DFT results

*CH$_3$CN → *CH$_2$CN + *H on the N/Ti-terminated TiN(100) facet was studied in optB88-vdW//rev-vdW-DF2 (remark: not checked against measurements), where its reaction energy with each species adsorbed separately equals -0.03 eV. Within ωB97M-V//ωB97X-D3(BJ), dissociative electron attachment to gas-phase Si(SiH$_3$)Cl yielding Cl⁻ and Si(SiH$_3$) (remark: not checked against measurements) is found to have an E$_{th}$ (thermochemical, 0 K) of 0.82 eV. Within ωB97M-V//ωB97X-D3(BJ), gaseous SnCl3(NCO) (name: trichloro(isocyanato)tin) is found to have a ΔE for cation relaxation from the neutral equilibrium structure of -0.61 eV and an energy of the relaxed anion relative to the anion at the neutral geometry of -1.35 eV. Within r²SCAN + Landauer transport, Cu at the Σ5 (210)[001] symmetric tilt grain boundary in fcc Al (interstitial, 5.61 solute atoms/nm²) (remark: this method missed its lab check on pure metals' clean boundaries; may not be converged) is found to have a solute-induced increase in specific grain boundary resistance of -0.023 fΩ m², an areal resistance of 0.414 fΩ m², an average electron reflection coefficient of 36.9 % and a specific Landauer conductance (per unit area) of 0.8912 ×10¹⁵ S/m². A nickel-for-silicon substitution (Ni$_\text{Si}$) in sinoite (Si$_2$ON$_2$) (μ$_i$ = μ$_i$(pure element) for every species) was studied in r²SCAN with HSE06 band edges (remark: not checked against measurements), where its defect formation energy E^f for a mid-gap Fermi level equals 5.49 eV and its stable charge state q at midgap E$_F$ equals -1 e. gaseous Mo(NH2)⁺ (quintet, cation of: amidomolybdenum) was studied in ωB97X-D3(BJ), where its harmonic vibrational frequency of mode 1 of 6 (ascending order) equals 629 1/cm, its harmonic vibrational frequency of mode 2 of 6 (ascending order) equals 709 1/cm, its harmonic vibrational frequency of mode 3 of 6 (ascending order) equals 712 1/cm, its harmonic vibrational frequency of mode 4 of 6 (ascending order) equals 1561 1/cm, its harmonic vibrational frequency of mode 5 of 6 (ascending order) equals 3488 1/cm and its harmonic vibrational frequency of mode 6 of 6 (ascending order) equals 3578 1/cm. Within PBEsol on rescaled r²SCAN geometries (VASP), Be_Ru at the (111) intrinsic stacking fault in Ru [Fm$\bar{3}$m, No. 225] (relative to the bulk site) (remark: not checked against measurements) is found to have an E$_{seg}$ (hexagonal stacking, 1.1 Å from the fault midplane) of 0.121 eV, a site energy ΔE in a cubic (ABC) stacking environment, 3.2 Å from the central plane of the planar defect of 0.029 eV and a site energy ΔE in a cubic (ABC) stacking environment, 5.4 Å from the central plane of the planar defect of -0.066 eV. A Zn atom (bonded to 4 O; 3.84 Å from the defect) at interstitial H (charge +1; as a hydroxyl; nearest metals Zn at 2.4 Å, Zn at 2.5 Å, Zn at 2.5 Å, Zn at 2.6 Å and Zn at 2.7 Å) in amorphous In-Zn-O with In:Zn = 1:5 was studied in r2SCAN (remark: not checked against measurements; a learned potential made the glass; includes a lasting rearrangement of the glass; without the cell's charged background, about 0.2 eV higher per unit of positive charge; with the core hole its sign may differ), where its initial-state Zn 1s core-level shift (CLS) from the mean Zn binding energy in the defect-free film equals 0.24 eV and its defect-induced initial-state shift in the Zn 1s binding energy of the same atom equals -0.03 eV. The nitrogen–phosphorus complex (N$_\text{O}$–P$_\text{Si}$) in alpha-quartz SiO$_2$ [P3$_2$21, No. 154] (charge -1, spin 1/2, about C1 symmetry, nucleus: Si with 4 O at 1.60 to 1.63 Å, 2.98 Å from the atom with the most spin) was studied in HSE06 (remark: this charge is never the stable one), where its spin density integrated over the atom's Voronoi cell equals 0.002 electrons, its integrated s spin density inside the atomic PAW sphere equals -0.001 electrons, its PAW-sphere p spin population of the atom equals -0.002 electrons and its d contribution to the site's PAW-sphere spin magnetisation equals 0.001 electrons. The reaction Si-CH3 + CH3OH → Si-OCH3 + CH4 of one molecule with one Si-CH3 bond in Si$_{27}$C$_{18}$O$_{45}$H$_{54}$ supercell representing low-k OSG (SiCOH) with 2 terminal methyls per 3 Si (at one 1.83 Å Si–C linkage selected for a low-energy saddle point, target Si bonded to 3 O and 1 C, leaving C to 3 H and 1 Si, with Si–C–X angles of 111°, 111° and 111°) was studied in r²SCAN+rVV10 (remark: not checked against measurements; the glass is a bond-switching model), where its energy of the pre-reaction complex relative to the gas-phase molecule and the bare glass equals -0.57 eV. Within r²SCAN+rVV10, t-phase ZrO$_2$ (P42/nmc) with 12.5% La (cation-site basis) and 3.12% compensating O vacancies (O-site basis) (coherent with the (111) plane of the polar phase at 0% biaxial strain, in its own most stable orientation, one SQS supercell (Zr$_{28}$La$_4$O$_{62}$)) (remark: not checked against measurements; the tetragonal cell is distorted, and is tetragonal only on average) is found to have a ⟨ε$_∞$⟩ of 5.00. The reaction Mo(cht)(CO)3 → Mo(cht)(CO)2* + CO* (Mo(cht)(CO)3 = tricarbonyl(cycloheptatriene)molybdenum) at a full inhibitor layer of (dimethylamino)trimethylsilane (bound by SiMe3(NMe2) → SiC5H14N* + ½ H2; 2.0 per nm²), less one molecule per cell, on bare Mo(110) slab (1.54 nm² surface unit cell) was studied in rev-vdW-DF2//r²SCAN+rVV10 (remark: not checked against measurements), where its ΔE$_{rxn}$ (separated reactants → adsorbed products) equals -5.30 eV. Within r²SCAN+rVV10, a 4-atom Ru cluster on bare W-terminated WC(0001) (no chemical reaction with the support) (remark: this method missed its lab check; a larger cell may hold a lower, longer shape) is found to have an energy of the heaped or upright form less the flat-lying form of 2.34 eV. the gas-phase reaction Ru(MeCp)(dmpd) + NH3 → Ru(MeCp)(NH2) + Hdmpd (dmpd: 2,4-dimethylpentadienyl) was studied in ωB97M(2)//PBE0-D3(BJ) (remark: not checked against measurements; the saddle lies below the separated products; the barrier from the reactants' complex may be much higher), where its ΔH‡ (298 K), one step, relative to separated reactants equals 104.7 kJ/mol. Within transition-state theory on rev-vdW-DF2//r²SCAN+rVV10, the reaction MoCl5 → MoCl4* + Cl* at a full inhibitor layer of C6H6 (bound by C6H6 → C6H5* + ½ H2; 2.7 per nm²), less one molecule per cell, on bare W(110) (1.48 nm² cell, gas at 10 Pa) (remark: not checked against measurements; from a constrained structure, not a true saddle; its electronic state is in doubt; the product can fall back, so it assumes a further step that takes 1 s; with estimated vibrations) is found to have a log10 of the net turnover frequency in s⁻¹ at 250 °C, neglecting competing reactions of 0.0, a log10 of the net turnover frequency in s⁻¹ at 400 °C, neglecting competing reactions of 0.2 and a log10 of the net turnover frequency in s⁻¹ at 550 °C, neglecting competing reactions of 0.4. Within r2SCAN, an In atom (bonded to 5 O; 3.76 Å from the defect) at interstitial H (charge +1; as a hydroxyl; nearest metals In at 2.6 Å, Zn at 2.6 Å, In at 2.7 Å, In at 2.9 Å and In at 3.0 Å) in amorphous In-Zn oxide (In:Zn = 1:1) (remark: not checked against measurements; a learned potential made the glass; includes a lasting rearrangement of the glass; without the cell's charged background, about 0.2 eV higher per unit of positive charge; with the core hole its sign may differ) is found to have an initial-state In 1s core-level shift (CLS) from the mean In binding energy in the defect-free film of 0.36 eV and a defect-induced initial-state shift in the In 1s binding energy of the same atom of 0.02 eV. Within r2SCAN, S substituting for Si at the coincidence interface of tetragonal MoSi2(110) with bcc Ta(110) (substituting on the most compressed Si site, one solute atom per 1.06 nm², matched at 3:7 surface cells, rotated by 24.7°, Ta strained by 1.4% and -3.1%) (remark: not checked against measurements; an idealized interface, with no sites tried inside the Ta) is found to have a segregation energy relative to a substitutional site in bulk MoSi$_2$ (negative = favorable segregation) of -0.79 eV. Within transition-state theory on HSE06-D3(BJ)//r²SCAN+rVV10, MoCl5 adsorbed on a full inhibitor layer of acetic acid (bound by AcOH + OH* → C2H3O2* + H2O; 5.6 per nm²) on OH-covered Cu$_2$O(100) (5.6 bridging OH per nm²), a model for native Cu oxide (A = 1.43 nm², P = 10 Pa) (remark: not checked against measurements; its electronic state is in doubt; with estimated vibrations) is found to have a log10 of the equilibrium fractional coverage by the intact molecule at 400 °C, ignoring reactions of -7.0. As measured, In1 P1 (F-43m) has a defect level above the valence band of 0.03 eV (for Si, acceptor). Within r2SCAN, a silicon-for-phosphorus substitution (Si$_\text{P}$) in In1 P1 (global-minimum configuration found for each charge state) is found to have a transition level ε(0/-1) measured from the VBM of 0.07 eV, a d(E$_T$ − E$_V$)/dp, 0/-1 level of -1 meV/GPa and a rate of change with pressure of E$_C$ − E$_T$ for the (0/-1) level of 87 meV/GPa. Within DD-PBE0 on HSE06 geometries, a mercury-for-gallium substitution (Hg$_\text{Ga}$) in Ga1 In1 O4 Zn1 [P2/m, No. 10] (Ga and Zn ordered in rows, charge 0, spin 1/2, about Cs symmetry, nucleus: In with 6 O at 2.15 to 2.22 Å, 5.67 Å from the atom with the most spin, mean of 2 alike) is found to have an e²Qq/h of ¹¹⁵In of 158 MHz and a spin density integrated over the atom's Voronoi cell of -0.001 electrons. The reaction OH* + aniline → NHPh* + H2O on OH- and NH-terminated β-Si$_3$N$_4$(0001) (6.0 OH/nm², 6.0 NH/nm²) (1.50 nm² surface unit cell) was studied in optB88-vdW//r²SCAN+rVV10 (remark: r2SCAN+rVV10 missed its lab check on barriers; the slab has a lower form), where its activation barrier from the adsorbed state equals 2.51 eV and its apparent activation energy relative to the separated reactants equals 1.65 eV. An O atom (neighbours Ga at 1.88 Å (which has 5 O), Ga at 1.90 Å (5 O), Ga at 1.95 Å (5 O); H at 2.21 Å; 2.21 Å from the defect) at interstitial H (charge 0; as H on metal; nearest metals Ga at 1.8 Å, Ga at 2.5 Å, Ga at 2.5 Å, Ga at 2.8 Å and Ga at 3.0 Å) in amorphous Ga2O3 was studied in LAK on r²SCAN geometries (remark: a learned potential made the glass; this form is never the stable one in HSE06), where its ¹⁷O Fermi contact term equals -49.7 MHz, its principal ¹⁷O hyperfine coupling constant of smallest magnitude equals -38.1 MHz, its intermediate-magnitude principal value of the ¹⁷O hyperfine tensor equals -38.3 MHz and its largest-magnitude principal component of the oxygen-17 hyperfine interaction equals -72.8 MHz. Within r²SCAN-D4//ωB97X-D3(BJ), the gas-phase dissociative ionization e⁻ + IrF3Cl → IrF2Cl + F⁺ + 2 e⁻ (remark: not checked against measurements) is found to have an E$_{th}$ (thermochemical, 0 K) of 21.47 eV. Within r²SCAN+rVV10//rev-vdW-DF2, SiClN(CH$_3$)$_2$/NiSi(111) with mixed Ni/Si termination (remark: the same calculation in rev-vdW-DF2 missed its lab check; the surface itself rearranges) is found to have a formation energy with respect to gaseous CH$_4$, NH$_3$, SiH$_4$, HCl and H$_2$ of -1.01 eV.